DFT results

## PtNi2 [P-3m1], (10-11) facet, 8.5 Å thin film
EAM (force field) results
surface energy: 2.36 J/m²

## fcc aluminium, neutral single vacancy, 27-atom supercell, referenced to the pure elements
MACE-MPA-0 (machine-learned potential) results
formation energy: 0.69 eV
experiment: Al (fcc, Fm-3m): vacancy formation energy 0.68 eV (muon trapping)

## SrCaHfRuO6 [I-4]
GGA-PBEsol results
remark: doubtful: the cell and its end members may not have kept one structure
energy of mixing from Sr2HfRuO6 and Ca2HfRuO6 in the I4/m structure: 4.479 meV/atom

## HfZrGe2O8 [Pm]
GGA-PBE results
hole mass (harmonic mean over directions): 3.528 m_e

## Cd2Zn3S5 [R3m], (11-20) surface, 3.9 Å film
PET-MAD-S 1.6+D3(BJ) (machine-learned potential) results
surface energy: 0.50 J/m²

## rock-salt yttrium monoarsenide, neutral vacant As site, 32-atom cell, Y-rich growth conditions
SevenNet-0 (machine-learned potential) results
formation energy: 0.14 eV

## zinc telluride (ZnTe) [P63mc], (10-10) facet, 8.7 Å thin film
GGA-PBEsol results
electron affinity: 3.88 eV
experiment: ZnTe (zincblende, F-43m): electron affinity 3.53 eV

## PtPdGeSi [Pmc21]
r2SCAN meta-GGA results
remark: doubtful: it includes the strain energy of another functional's geometry
formation energy: -0.50 eV per atom